Simulation summary

unsupported 5-cation-layer (111) slab cleaved from ferroelectric o-HfO2 (Pca21), polar axis ∥ c, double-sided H2O adsorption at 6 per 45 Å² per face by r2SCAN on r2SCAN+rVV10 geometries (remark: not checked against measurements; includes the effect of the field from its faces' net charge) => surface excess energy per unit area relative to the parent crystal and gaseous H2O at 0 K, averaged over both sides -0.634 J/m^2, ΔE vs. bulk m-phase (P21/c) and free H2O at 0 K -116.1 meV per cation
unsupported 8-cation-layer (101) slab cleaved from ferroelectric o-ZrO2 (Pca21), polar axis ∥ c, double-sided H2O adsorption at 1 per 37 Å² per face by r2SCAN+rVV10 (remark: not checked against measurements; includes the effect of the field from its faces' net charge; it may have no barrier to the lower form; only metastable) => surface excess energy per unit area relative to the parent crystal and gaseous H2O at 0 K, averaged over both sides 1.274 J/m^2, ΔE vs. bulk m-phase (P21/c) and free H2O at 0 K 403.3 meV per cation, ΔE above the lowest-energy configuration found for the same film 72 meV per cation
a free-standing (111) film of 5 cation layers cut from polar orthorhombic (Pca21) Hf0.5Zr0.5O2, polar axis c, Hf and Zr in alternate planes, with 1 × (O replaced by 2 F) on each face per 45 Å² cell by PBEsol on r2SCAN+rVV10 geometries (remark: not checked against measurements; includes the effect of the field from its faces' net charge) => area-normalized excess energy ΔE/2A (average of both faces, relative to the crystal and free HF and H2O at 0 K) 0.570 J/m^2, total energy referenced to the monoclinic (P21/c) bulk crystal and isolated HF and H2O at T = 0 K 216.6 meV per cation, reaction energy relative to the bare film per O replaced by 2 F, consuming HF and releasing H2O (negative if favorable) -2.212 eV